Simulation summary

At the GGA-PBEsol level, the (001) facet of MnAlSi [No. 129] (t_film = 11.4 Å) shows a γ_surf of 1.79 J/m². At the GGA-PBEsol level, the (11-20) facet of CaScPt2Ga2 [No. 164] (t_film = 8.7 Å) shows a γ_surf of 1.46 J/m².